## AlBN2 [Pc], (010) surface, 16.9 Å film
DFT (LDA) results
electron affinity: 2.58 eV

## Se₅S₃ [P1]
revM11 results
calculated band gap: 6.10 eV

## Nb6PtAl [Pm-3]
N12-SX results
density of states within about 0.4 eV of the Fermi level: 0.866 states/eV per atom

## ZrTa₂NbN₄ [P4mm]
DFT-PBEsol results
density of states within about 0.2 eV of the Fermi level: 0.404 states/eV per atom
shear modulus (Hill average): 151.0 GPa
Young's modulus (Hill average): 392.3 GPa
elastic constant C11: 535.0 GPa
elastic constant C12: 313.3 GPa
elastic constant C13: 157.8 GPa